First-principles data

RbTe in P6̄2m, at 0.5 GPa by HSE06 => change in volume -3.935 %